Simulation summary

1. orthorhombic RuOClF [#44]: r²SCAN+rVV10 shifted to the HSE06 gap long-wavelength index of refraction 3.38, electronic part of the relative permittivity (εel) 11.4, static electronic birefringence 3.011, direct absorption edge (α = 1 μm⁻¹) 2.27 eV, computed absorption onset relative to the band gap 0.04 eV, direct absorption edge (α = 10 μm⁻¹) 2.30 eV
2. Zr2RhAu3 [P4mm]: r2SCAN volume-normalized absorption cross section of a small nanosphere in water (400–700 nm) 8.7 μm²/μm³, volume-normalized absorption cross section of a small nanosphere in water (700–1350 nm) 4.8 μm²/μm³
3. monoclinic RhRb₂Cs₂O₄ [#12]: r2SCAN conduction-band effective mass 7.20 m0
4. monoclinic Re₂CoCsO₈ [#12]: r²SCAN+U conduction-band effective mass 3.70 m0
5. monoclinic RuErCa₂O₆ [#14]: r2SCAN average volume per atom 12.6 Å³/atom
6. Zr4GeC2S [P-6m2]: r2SCAN formation energy from the elements -1.22 eV/atom
7. tetragonal Al₂USi [#123]: r2SCAN average volume per atom 18.3 Å³/atom
8. Mo2Ni5Ir2 [P-1]: r2SCAN average Bader volume of Mo 12.7 Å³, average Bader volume of Ni 10.8 Å³, average Bader volume of Ir 16.3 Å³